## AgBiSF2 (space group Cmcm, orthorhombic)
HSE06 results
theoretical band gap: 3.26 eV